First-principles data

## non-crystalline In–Ga–Zn oxide with [In]:[Ga]:[Zn] = 1:4:1, O atom (neighbours Ga at 1.85 Å (which has 4 O), In at 2.06 Å (4 O), Zn at 2.06 Å (4 O); 3.37 Å from the defect) at an O vacancy (charge +2; the missing O was bonded to 1 In, 1 Ga and 1 Zn; nearest metals Ga at 2.0 Å, Zn at 2.3 Å, In at 2.8 Å, Ga at 3.1 Å and Zn at 3.1 Å)
r2SCAN with half a core hole results
remark: such values missed their lab check; a learned potential made the glass; includes a lasting rearrangement of the glass
O K-edge XAS onset shift vs. the same atom in the defect-free structure: -0.03 eV
O K-edge NEXAFS centroid shift referenced to the same atom without the defect: -0.35 eV

## non-crystalline In–Ga–Zn oxide with [In]:[Ga]:[Zn] = 5:1:6, In atom (bonded to 4 O; to 5 O without the defect; 2.48 Å from the defect) at an O vacancy holding two H (charge 0; as one H on metal and a hydroxyl; the missing O was bonded to 2 In and 1 Ga; nearest metals Ga at 1.9 Å, In at 2.3 Å, In at 2.5 Å, Zn at 3.2 Å and Zn at 3.8 Å)
r2SCAN results
remark: such values missed their lab check, which had only other elements; a learned potential made the glass; it may ionize in a larger cell
C_Q (e²qQ/h) of ¹¹⁵In: -361 MHz
quadrupolar asymmetry parameter ηQ: 0.67

## amorphous indium zinc oxide with an atomic In:Zn ratio of 1:5, O atom (bonded to 1 In and 3 Zn; 2.44 Å from the defect) at an O vacancy with one H 2.2 Å away (charge -1; as H on metal; the missing O was bonded to 4 Zn; the metals nearest to the vacant site are Zn at 1.6 Å, Zn at 1.6 Å, Zn at 1.9 Å, Zn at 2.3 Å and Zn at 3.4 Å)
HSE06 on r2SCAN geometries results
remark: such values missed their lab check; a learned potential made the glass; it may ionize in a larger cell; metals trap two of the electrons, and in HSE06 such forms are almost never as stable as charge +1
¹⁷O quadrupole coupling constant (C_Q): 2.85 MHz

## oxidation of the Si–Si bond in the silicon cluster model SiF3-SiH3 by ClO⁻ in aqueous solution, +3 explicit H₂O, c(etchant) = 1 mol/L, stepwise oxidation, alternative to the most favorable path found
ωB97M-V/SMD//B3LYP-D4 results
remark: this method missed its lab check; rough, as a constrained structure stands in for a saddle; only the oxidant's O transfer was searched, and its Cl transfer may be much faster
Δ‡G at 25 °C (greatest increase from the reactants or any preceding local minimum): 61.1 kJ mol⁻¹

## gas-phase protolysis Ru(CH3)Cp(CO)2 + CH3OH → Ru(CH3O)Cp(CO)2 + CH4
r2SCAN-D4//ωB97X-D3(BJ) results
remark: the same calculation in ωB97M-V missed its lab check on activation energies
TS enthalpy at 298 K relative to separated reactants (singlet pathway, step 2 of 2): 67.6 kJ mol⁻¹

## B on Si's site with added H near the interface of pseudomorphic Si0.75Ge0.25 on Si(001), z = 7.6 Å into Si0.75Ge0.25, with z = 0 at interface 1
HSE06 results
remark: one site in one model
total spin moment in charge state 0: 0.00 μB

## reaction AlH2(acac)* → AlH(acac)* + H* on Al-terminated NiAl(100), acac: acetylacetonate
harmonic transition-state theory on rev-vdW-DF2 results
remark: this method missed its lab check on barriers
log10 of the site-normalized backward rate constant in s⁻¹ at unit coverages, 300 °C: 10.5
log10 of the probability of reaction per surface impingement from the gas at 300 °C: 0.0

## cubic NbC (Fm-3m, #225), shear plane (110), shear direction [1-10], remaining stresses zero
r2SCAN results
remark: past the first instability in r2SCAN
volumetric strain at a shear strain of 10.5%: 1.7 %
volumetric strain at a shear strain of 14%: 2.9 %
volumetric strain at a shear strain of 17.5%: 4.5 %
volumetric strain at a shear strain of 21%: 6.2 %
volumetric strain at a shear strain of 24.5%: 8.0 %
volumetric strain at a shear strain of 28%: 9.8 %

## trigonal Ta2N (P-31m, #162), platinum impurity atoms dissolved, chemical potentials bounded by the elemental phases or spontaneous vacancy formation, competing compounds not considered
PBEsol on r2SCAN geometries results
remark: not checked against measurements
equilibrium activation energy for diffusion by the interstitial mechanism, relative to its most stable site (Ta-rich limit): 4.96 eV
equilibrium activation energy for diffusion by the interstitial mechanism, relative to its most stable site (N-rich limit): 6.55 eV

## hexagonal VSi2 (P6_222, #180), (10-11) cleavage, C40-type, non-planar (corrugated) cut, the halves interpenetrating by 0.03 Å, both faces Si-terminated
r2SCAN results
remark: r2SCAN probably overstates the clean faces' magnetism; this cut was chosen for its relaxed work, and a flat one may break fewer bonds
decohesion energy without relaxation at a separation of 1.4 Å beyond the equilibrium interplanar spacing: 3.826 J m⁻²
decohesion energy without relaxation at a separation of 1.9 Å beyond the equilibrium interplanar spacing: 4.379 J m⁻²
decohesion energy without relaxation at a separation of 2.6 Å beyond the equilibrium interplanar spacing: 4.662 J m⁻²
decohesion energy without relaxation at a separation of 3.6 Å beyond the equilibrium interplanar spacing: 4.855 J m⁻²
energy per unit area to pull the two halves far apart without relaxation: 4.947 J m⁻²

## Si vacancy with added 2 H near the interface of Si4O5N2 on Si(001), 3.4 Å from interface 1 on the Si side
HSE06 results
remark: one site in one model; a nearby site is lower; a lower state of another sort isn't counted; a broken-symmetry spin state; not checked against measurements
defect passivation energy with chemical potentials set by H2 molecules (Fermi energy at Si midgap, negative if exothermic): -1.97 eV

## 2×1 reconstruction of clean Si0.75Ge0.25(001), band of the bend of SiH bonded to three Si (2 modes per cell) at the reacting site after the step PH3(g) → PH2* + H* (at the two atoms of one dimer (bare Si and bare Si)), A_cell = 2.4 nm²
rev-vdW-DF2 results
remark: not checked against measurements; the product may have lower forms
IR band intensity per simulation cell (electric field along the surface normal): 0.1 km/mol